Calculated properties

r2SCAN+rVV10 gives RbGaC₉Te₂ [Pmna, orthorhombic] a crystal density of 3.42 g/cm³, a ΔE vs. competing phases of 49 meV atom⁻¹, an E_coh of 6.23 eV/atom and a Fermi-level density of states of 0.01 per eV per atom. r2SCAN meta-GGA predicts that CsLa₅Al₂N₂ [P4/mmm, tetragonal] has a crystal density of 5.37 g/cm³, an E_coh of 4.28 eV/atom and a Fermi-level density of states of 0.624 per eV per atom. r2SCAN meta-GGA predicts that Fe₅Sn₂B [I4/mcm, tetragonal] has a crystal density of 7.97 g/cm³, a ΔE vs. competing phases of 276 meV atom⁻¹, an E_coh of 4.32 eV/atom and a Fermi-level density of states of 0.51 per eV per atom. r2SCAN meta-GGA predicts that LaOs2GeSi [I4mm] has a crystal density of 11.19 g/cm³, a ΔE vs. competing phases of 19 meV atom⁻¹, an E_coh of 6.36 eV/atom and a Fermi-level density of states of 0.45 per eV per atom. r2SCAN meta-GGA predicts that CuPt₃O₄ [Pm3̄n, cubic] has a crystal density of 12.82 g/cm³, a ΔE vs. competing phases of 146 meV atom⁻¹, an E_coh of 4.48 eV/atom and a Fermi-level density of states of 0.44 per eV per atom. r2SCAN+rVV10 predicts that Bi2ZnTe2S2 [R-3m] has a crystal density of 6.70 g/cm³, a ΔE vs. competing phases of 77 meV atom⁻¹ and an E_coh of 3.01 eV/atom. r2SCAN meta-GGA gives CaAg₆O₈ [Pm3̄, cubic] a crystal density of 6.66 g/cm³, a ΔE vs. competing phases of 36 meV atom⁻¹, an E_coh of 3.37 eV/atom and a Fermi-level density of states of 0.33 per eV per atom. r2SCAN meta-GGA gives Ba₄Zr₄O₁₁ [P4/mmm, tetragonal] a crystal density of 6.09 g/cm³, a ΔE vs. competing phases of 34 meV atom⁻¹, an E_coh of 6.71 eV/atom and a Fermi-level density of states of 0.13 per eV per atom. r2SCAN meta-GGA gives TaMoS₃ [P2₁/m, monoclinic] a crystal density of 7.18 g/cm³, a ΔE vs. competing phases of 105 meV atom⁻¹, an E_coh of 5.46 eV/atom and a Fermi-level density of states of 0.35 per eV per atom. r2SCAN meta-GGA predicts that VFe₇RuPd [P4mm, tetragonal] has a crystal density of 8.65 g/cm³, a ΔE vs. competing phases of 50 meV atom⁻¹, an E_coh of 4.83 eV/atom and a Fermi-level density of states of 0.63 per eV per atom. r2SCAN+rVV10 predicts that SrSeO3 [Pnma] has a crystal density of 4.68 g/cm³, a ΔE vs. competing phases of 39 meV atom⁻¹ and an E_coh of 4.71 eV/atom. r2SCAN meta-GGA predicts that Ba10CuB5N12 [P4/mmm] has a crystal density of 4.93 g/cm³, a ΔE vs. competing phases of 32 meV atom⁻¹ and an E_coh of 5.08 eV/atom. r2SCAN+U predicts that wurtzite CoO [P6₃mc, hexagonal] has a crystal density of 5.21 g/cm³ and a ΔE vs. competing phases of -72 meV atom⁻¹. As measured, CoO (rock salt, Fm-3m) has a density of 6.438 g/cm³ (299 K, X-ray density). r2SCAN+rVV10 predicts that NiPt₁₇S₃₆ [P2/m, monoclinic] has a crystal density of 7.49 g/cm³, a ΔE vs. competing phases of 10 meV atom⁻¹ and an E_coh of 4.50 eV/atom. r2SCAN+rVV10 gives ScInSe₃ [Cmc2₁, orthorhombic] a crystal density of 4.95 g/cm³, a ΔE vs. competing phases of 28 meV atom⁻¹ and an E_coh of 4.28 eV/atom. r2SCAN meta-GGA gives ReB₆O₁₂ [P1̄, triclinic] a crystal density of 3.70 g/cm³, a ΔE vs. competing phases of 111 meV atom⁻¹ and an E_coh of 6.41 eV/atom. r2SCAN+U gives NbV₂O₆ [Pc, monoclinic] a crystal density of 5.02 g/cm³. optB86b-vdW gives AuInO2F2 [P2/m] a crystal density of 7.16 g/cm³ and a ΔE vs. competing phases of 71 meV atom⁻¹. r2SCAN meta-GGA gives Hf2O(AsO4)2 [Cmce] a crystal density of 5.88 g/cm³, a ΔE vs. competing phases of 15 meV atom⁻¹ and an E_coh of 5.86 eV/atom. r2SCAN meta-GGA gives MgZr2N3 [I4/mmm] a crystal density of 5.94 g/cm³, a ΔE vs. competing phases of 23 meV atom⁻¹, an E_coh of 6.30 eV/atom and a Fermi-level density of states of 0.17 per eV per atom. r2SCAN+rVV10 predicts that Sn4As2Se [R-3m] has a crystal density of 6.50 g/cm³, a ΔE vs. competing phases of 29 meV atom⁻¹, an E_coh of 3.41 eV/atom and a Fermi-level density of states of 0.21 per eV per atom. r2SCAN meta-GGA gives GeAs [R3̄, rhombohedral] a crystal density of 3.95 g/cm³, a ΔE vs. competing phases of 25 meV atom⁻¹ and an E_coh of 3.41 eV/atom. Experiment gives GeAs (tetragonal high-pressure phase (distorted NaCl), quenched, I4mm) a density of 6.1 g/cm³ (X-ray density). r2SCAN meta-GGA gives B2O3 [Cmcm] a crystal density of 2.32 g/cm³, a ΔE vs. competing phases of 35 meV atom⁻¹ and an E_coh of 6.69 eV/atom. In the lab, B2O3 (amorphous) shows a density of 1.83 g/cm³ (vitreous, approximate). In the lab, B2O3 (phase not stated) shows a cohesive energy of 3145.7 kJ/mol (298.15 K, enthalpy of atomisation at 298 K). r2SCAN+rVV10 predicts that CsMg₅H₁₁ [P2₁, monoclinic] has a crystal density of 2.12 g/cm³, a ΔE vs. competing phases of 38 meV atom⁻¹ and an E_coh of 2.36 eV/atom. r2SCAN+rVV10 gives InNbMoO₇ [P3̄, trigonal] a crystal density of 4.99 g/cm³, a ΔE vs. competing phases of 89 meV atom⁻¹ and an E_coh of 5.82 eV/atom. r2SCAN+rVV10 gives BaAg₂GeS₄ [I222, orthorhombic] a crystal density of 4.93 g/cm³, a ΔE vs. competing phases of -33 meV atom⁻¹ and an E_coh of 4.05 eV/atom. Experiment gives BaAg2GeS4 (tetragonal, I-42m) a density of 4.93 g/cm³ (calculated from X-ray cell). r2SCAN meta-GGA gives nepheline (NaAlSiO4) [P63] a crystal density of 2.68 g/cm³, a ΔE vs. competing phases of 6 meV atom⁻¹ and an E_coh of 5.93 eV/atom. In experiments on NaAlSiO4 (P63), the density is 2.6 g/cm³ (nepheline). r2SCAN meta-GGA predicts that RbNaLu₂O₄ [P6̄m2, hexagonal] has a crystal density of 7.37 g/cm³, a ΔE vs. competing phases of 17 meV atom⁻¹ and an E_coh of 5.72 eV/atom. r2SCAN meta-GGA predicts that K2Zr3Pd9P7 [P-6] has a crystal density of 7.26 g/cm³, a ΔE vs. competing phases of 12 meV atom⁻¹, an E_coh of 4.61 eV/atom and a Fermi-level density of states of 0.43 per eV per atom. r2SCAN+rVV10 predicts that Sr₃Cr₄P₄ [I4/mmm, tetragonal] has a crystal density of 4.14 g/cm³, a ΔE vs. competing phases of 18 meV atom⁻¹, an E_coh of 3.98 eV/atom and a Fermi-level density of states of 0.42 per eV per atom. r2SCAN+U+rVV10 gives Cu₃ScO₆ [C2/m, monoclinic] a crystal density of 5.03 g/cm³ and a ΔE vs. competing phases of 236 meV atom⁻¹. DFT (PBEsol) predicts that NiAu2Tl3Bi3 [P-62m] has a crystal density of 13.05 g/cm³, a ΔE vs. competing phases of 32 meV atom⁻¹ and a Fermi-level density of states of 0.29 per eV per atom.